Simulation summary

## Al₁₁RhLa [P1̄, #2], V_Al⁰ (next to 10 Al), 26-atom supercell
r²SCAN results
density of states N(E) averaged over approximately E_F ± 0.4 eV: 0.372 states/eV per atom

## layered perovskite VSr₂O₄, Sc_V, sublattice concentration 1/5
GGA-PBEsol results
density of states N(E) averaged over approximately E_F ± 0.4 eV: 0.259 states/eV per atom
spin polarization near the Fermi level: 57.34 %
M_tot per cell: 2.266 μB
largest atomic spin magnetic moment: 0.434 μB

## Al₄BN₂As₃ [Cm, #8]
r²SCAN results
density of states N(E) averaged over approximately E_F ± 0.4 eV: 0.124 states/eV per atom

## TiMoMn4 [F-43m], Fe substituting for Mn, 1 in 16
HSE06 results
density of states N(E) averaged over approximately E_F ± 0.4 eV: 0.806 states/eV per atom

## Sc5N4 [R-3m], P substituting for N (site 1 of 2), 6.25% P
HSE12s results
density of states N(E) averaged over approximately E_F ± 0.4 eV: 0.292 states/eV per atom

## Zr6MnIn2 [P-62m]
LDA results
density of states N(E) averaged over approximately E_F ± 0.4 eV: 1.077 states/eV per atom

## Ru₂W [C2/c, #15], Nb_W, sublattice concentration 1/16
HISS results
density of states N(E) averaged over approximately E_F ± 0.4 eV: 0.485 states/eV per atom

## ZrHfN₂ [Pmmn, #59], V_Zr⁰, 32-atom supercell
r2SCAN+D3(BJ) results
density of states N(E) averaged over approximately E_F ± 0.4 eV: 0.257 states/eV per atom

## TiSi2 [P3212], As substituting for Ti, 1 in 9
GGA-PBEsol results
density of states N(E) averaged over approximately E_F ± 0.4 eV: 0.421 states/eV per atom

## ZnPd₄Sr₂P₃ [P4̄m2, #115]
r²SCAN results
density of states N(E) averaged over approximately E_F ± 0.4 eV: 0.444 states/eV per atom

## Ga₂Pt₃Sr [P6/mmm, #191], V_Ga⁰, 36-atom supercell
r²SCAN results
density of states N(E) averaged over approximately E_F ± 0.4 eV: 0.315 states/eV per atom

## Pd₂ZrHf₃ [P4mm, #99], Zr_Hf⁰ (next to 9 Hf and 5 Pd), 24-atom supercell
LDA results
density of states N(E) averaged over approximately E_F ± 0.4 eV: 0.694 states/eV per atom